Calculated properties

## C1 Hf1 N2 Zr2 (P3̄m1), in the HfNb₂CN₂ lattice
r2SCAN results
ρλ product along [001]: 10.34 10⁻¹⁶ Ω m²

## O2 Ru1 (P4₂/mnm), -0.5% [001] uniaxial strain
r2SCAN results
ρλ product along [001]: 14.43 10⁻¹⁶ Ω m²
energy difference ΔE with respect to the unstrained lattice: 0.373 meV per atom
uniaxial stress (tension positive): -2.147 GPa